bixbyite In2O3 (Ia-3), Ca on In's site, charge +1, spin 1, on the In site with 6 O at a mean 2.18 Å, about Ci symmetry, nucleus: In with 6 O at 2.11 to 2.24 Å, 2.23 Å from the atom with the most spin, mean of 2 alike by HSE06 hybrid DFT (remark: a lower, rearranged state exists; the isotropic part lacks core polarization) => Fermi contact hyperfine parameter a of ¹¹⁵In -34.7 MHz, anisotropic ¹¹⁵In hyperfine interaction constant b (A∥ = a + 2b) -1.35 MHz
ZnGaInO4 (No. 10), Zn vacancy, Ga and Zn ordered in rows, charge -1, spin 1/2, about Cs symmetry, nucleus: In with 6 O at 2.13 to 2.23 Å, 2.21 Å from the atom with the most spin, mean of 2 alike by DD-PBE0 on HSE06 geometries (remark: this charge is never the stable one; the isotropic part lacks core polarization) => Fermi contact hyperfine parameter a of ¹¹⁵In -169 MHz, anisotropic ¹¹⁵In hyperfine interaction constant b (A∥ = a + 2b) 1.33 MHz